{"compound": "Si(100)-(2×1):H with one H per dimer atom", "system": "etch step (*Si)2SiBr2 → the surface without it + SiBr2(g) (SiBr2 leaving; once the site has reacted with 1 HBr), 1.18 nm² cell", "method": "rev-vdW-DF2//r2SCAN+rVV10", "remark": "r2SCAN+rVV10 missed its lab check on desorption", "ΔEr (final state: separated products) [eV]": 2.97}